Calculated properties

optB88-vdW gives L12 NiPt3 [Pm-3m] ([110]–[001] shear strain: +2.25%) a total magnetic moment per atom of 0.3 μ_B/atom.

r²SCAN-L gives ZrFe3Co2 [Imm2] a total magnetic moment per atom of 1.6 μ_B/atom.

HISS predicts that CoMn2Ni [P4/mmm] (at the lattice parameters of CoPt2Ni) has a total magnetic moment per atom of 2.7 μ_B/atom.

Experiment gives unstrained Fe3Pt (Cu3Au type, Pm-3m) a saturation moment per atom of 2.24 μB (0 K, ordered state). r2SCAN gives L12 Fe3Pt [Pm-3m] (+2.4% (110) biaxial strain) a total magnetic moment per atom of 2.3 μ_B/atom.

r2SCAN predicts that SrIrRhO6 [P312] has a total magnetic moment per atom of 0.2 μ_B/atom.

BLYP gives AuCoNi [I4mm] a total magnetic moment per atom of 0.8 μ_B/atom.

AM05 predicts that Mn3Pt [R-3m] has a total magnetic moment per atom of 0.4 μ_B/atom.

HSE06 gives CaFeOS [P21] (+1.2% biaxial strain in the (100) plane) a total magnetic moment per atom of 0.0 μ_B/atom.

HSE06 predicts that Br5CaClCr [P1] has a total magnetic moment per atom of 0.2 μ_B/atom.

PBEsol gives CrF6Pb [R-3] (at the lattice parameters of CaCrF6) a total magnetic moment per atom of 0.2 μ_B/atom.

PBEsol gives Mn2GaB6 [R-3m] a total magnetic moment per atom of 0.5 μ_B/atom.

r2SCAN predicts that AuCa2Co3 [R-3m] (-1% (10-10) biaxial strain) has a total magnetic moment per atom of 0.7 μ_B/atom.

r²SCAN+SOC predicts that BiMnO6Sb [P312] has a total magnetic moment per atom of 0.6 μ_B/atom.

rVV10 predicts that CuO5Se2 [C2/c] (remark: not the ground state) has a total magnetic moment per atom of 0.1 μ_B/atom.

PBEsol predicts that Cl6HRu [C2/m] (P = 2 GPa) has a total magnetic moment per atom of 0.0 μ_B/atom.

HISS predicts that Ni2Cu [P-3m1] has a total magnetic moment per atom of 0.7 μ_B/atom.

PBEsol predicts that Y2CrN [R-3m] (-1.5% biaxial strain in the (0001) plane) has a total magnetic moment per atom of 0.8 μ_B/atom.

HSE06 predicts that MnS2 [R-3m] (+3.6% (0001) biaxial strain, out-of-plane dimension fixed) has a total magnetic moment per atom of 1.0 μ_B/atom.

As measured, unstrained Ni3Al (Pm-3m) has a saturation moment per atom of 0.0563 μB (magnetization measurement). revTPSS predicts that gamma′-Ni3Al [Pm-3m] (+1% uniaxial strain along [001]) has a total magnetic moment per atom of 0.2 μ_B/atom.

r2SCAN gives TiTaZn2 [P4/mmm] a total magnetic moment per atom of 0.2 μ_B/atom.

In the lab, unstrained Co2ScSn (Fm-3m) shows a saturation moment per atom of 0.255 μB (at 4.2 or 5 K). PBEsol predicts that full-Heusler Co2ScSn (+1.5% (001) biaxial strain) has a total magnetic moment per atom of 0.3 μ_B/atom.

HISS predicts that CoFe3Pt2 [P4/mmm] (remark: doubtful: it relaxed to a cell whose proportions differ from the given one's by over 8%) has a total magnetic moment per atom of 2.2 μ_B/atom.

HSE06 predicts that Gd2BiO2 [I4/mmm] (-1% biaxial strain in the (001) plane) has a total magnetic moment per atom of 2.8 μ_B/atom.

LDA gives Mn2Pt3 [I4/mmm] (remark: not the ground state; doubtful: it relaxed to a cell whose proportions differ from the given one's by over 8%) a total magnetic moment per atom of 0.8 μ_B/atom.

LDA (VWN) gives InV2W [P4/mmm] (at the lattice parameters of Ti2WIn) a total magnetic moment per atom of 0.0 μ_B/atom.

HSE06 predicts that FeMnSn2 [Fm-3m] has a total magnetic moment per atom of 1.8 μ_B/atom.

PBEsol gives B2CrMn [Amm2] (at the lattice parameters of WCrB2) a total magnetic moment per atom of 0.6 μ_B/atom.

LDA gives Cd2Fe3Si [R-3m] a total magnetic moment per atom of 0.9 μ_B/atom.

AM05 predicts that CoFe2 [I4/mmm] has a total magnetic moment per atom of 2.3 μ_B/atom.

HSE06 predicts that Cl6CsMnSc [P312] has a total magnetic moment per atom of 0.6 μ_B/atom.

HISS predicts that Co4Ge2Ni3 [P-3m1] has a total magnetic moment per atom of 1.1 μ_B/atom.

SCAN+rVV10 gives NiRh2 [Immm] (at the lattice parameters of IrRh2) a total magnetic moment per atom of 0.6 μ_B/atom.